Calculated properties

We ran DFT (PBEsol) on P substituting for Te in In3SbTe2 (space group C2/m) (1 in 10) and found that its substitution energy is 0.68 eV.

We ran HSE06 hybrid DFT on the (010) surface of GaRbP (space group C2/m) (4.0 Å film) and found that its electron affinity is 1.23 eV.

We ran HSE12s on the (110) surface of CoRuY2 (space group Fm-3m) (11.8 Å film) (remark: doubtful: it includes the strain energy of another functional's geometry) and found that its surface energy γ is -0.41 J/m².

We ran r2SCAN meta-GGA on the (001) surface of B20 NiSi (space group P213) (8.9 Å film) and found that its surface energy γ is 0.92 J/m².

When a substitutional tungsten impurity at the silver site in AgBC4N4 (space group P-43m) (1 in 4) is calculated with DD-RSH-CAM, the computed width of the largest electronic gap close to E_F is 3.362 eV, the total magnetization of the cell is 1 Bohr magnetons and the maximum local spin moment is 0.213 Bohr magnetons.

When a substitutional nitrogen impurity at the oxygen site (3-fold site) in ordered Mg1.5Zn0.5SiO4 (space group R-3m) (1 in 16) is calculated with r2SCAN meta-GGA, the cell length a is 5.762 angstrom, the cell parameter along the c axis is 13.87 angstrom, the mean dopant–nearest-neighbour distance is 1.726 angstrom and the volumetric strain based on volume per atom is 0.772 %.

When P substituting for O in MoOCl4 (space group I4) (1 in 4) is calculated with rVV10, the substitution energy is 4.79 eV.

We ran MACE-MPA-0 (machine-learned potential) on the (100) surface of CoLaO3 (space group Pnma) (10.6 Å film) and found that its surface energy γ is 0.83 J/m².